rev-vdW-DF2 predicts that Sc(cyclo[CCHCHCHCH]) adsorbed on Al/Sc-terminated Al3Sc(111) precovered with 13.8 Al per nm² (1.16 nm² surface supercell) (remark: the surface itself rearranges) has a minimum adsorbate–surface Sc–Al distance of 2.82 Å, a minimum adsorbate–surface C–Al distance of 1.99 Å, a length of the longest Sc-C bond within the adsorbed species of 2.45 Å and a max. C-C bond length (adsorbate) of 1.44 Å.